Simulation summary

Q: What does a mean-field microkinetic model on r²SCAN+rVV10//rev-vdW-DF2 (worse than guessing on published processes) give for thermal ALD of Rh on Rh(211) from RhCp(CO)2, then O3 (doses: 10 Pa for 2 s then 100 Pa for 10 s, with 5 s purges) (remark: this model missed its lab check; every site acts as a step edge in the model; the precursor already loosens a ligand as it lands; the model has no sink for the precursor's carbon, so any that stays limits growth; crowding rests on a rough rule; saturation is unsure, as dense layers rebuild the surface; the slab's lower magnetic state isn't used; no growth of Rh, with solid RhO2 favoured; that may be false, as this functional puts deposition too far uphill)?
A: The net GPC (Rh, 100 °C) is 0.00 atoms/nm².